Calculated properties

strontium zinc palladium germanide (SrZnPdGe2) [I-4m2] by r²SCAN → resistivity at 300 K 20.1 μΩ cm
Pt4GaSn intermetallic [P4/mmm] by r²SCAN → resistivity at 300 K 5.0 μΩ cm
YScIn6 intermetallic [P4/mmm] by GGA-PBEsol → resistivity at 300 K 19.5 μΩ cm
La2CCl [R-3m] by GGA-PBEsol → resistivity at 300 K 34.9 μΩ cm
IrPt3 [I4/mmm] by GGA-PBEsol → resistivity at 300 K 12.7 μΩ cm
ZrWIr6 intermetallic [P4/mmm], on the lattice of TaWIr6 by GGA-PBEsol → resistivity at 300 K 8.2 μΩ cm
Mo6RuCo intermetallic [Pm-3], on the lattice of V6RuCo by GGA-PBEsol (remark: doubtful) → resistivity at 300 K 53.7 μΩ cm
NbZrCN [Pmm2] by r²SCAN → resistivity at 300 K 31.2 μΩ cm
WV2C2Si [P6_3/mmc] by GGA-PBEsol → resistivity at 300 K 55.8 μΩ cm
delafossite PdCoO2 [R-3m], +1.5% uniaxial strain along [0001] by r²SCAN → resistivity at 300 K 5.0 μΩ cm [experiment: unstrained PdCoO2 (delafossite, R-3m): resistivity 2 μΩ cm (in the basal plane, 298 K)]
discandium carbide [P6_3mc] by GGA-PBEsol (remark: doubtful) → resistivity at 300 K 51.6 μΩ cm
WVGeSi3 [Amm2] by GGA-PBEsol → resistivity at 300 K 14.9 μΩ cm
Ir2PdAl3 intermetallic [P4/mmm], on the lattice of Ir2PdGa3 by r²SCAN → resistivity at 300 K 6.9 μΩ cm
TaWRu4Pt2 intermetallic [C2/m] by r²SCAN → resistivity at 300 K 18.8 μΩ cm
Hf4AlAsN2 [P-6m2] by GGA-PBEsol → resistivity at 300 K 33.5 μΩ cm
Co3NiSi4 [R3] by r²SCAN → resistivity at 300 K 28.5 μΩ cm